Hf$_{3}$N in P6$_{3}$22, (11$\bar{2}$0) facet, 5.5 Å film; r2SCAN meta-GGA; γ$_{surf}$ 2.71 J/m²
ordered Hg$_{0.25}$Zn$_{0.75}$S$_{0.75}$Te$_{0.25}$ in P3m1, (11$\bar{2}$0) facet, 8.0 Å film; GGA-PBEsol; γ$_{surf}$ 0.22 J/m²